Simulation summary

formula	functional	remark	relative energy of substitutional W, referenced to the most stable W state there [eV]	energy of the W_Rh–v_Rh pair above the most favourable W configuration there [eV]	interstitial or interstitialcy W defect energy, with the most stable W state there as zero [eV]
W diffusion along the Rh Σ5(001) twist GB (fcc)	r2SCAN	this method missed its lab check	0.00	1.34	1.79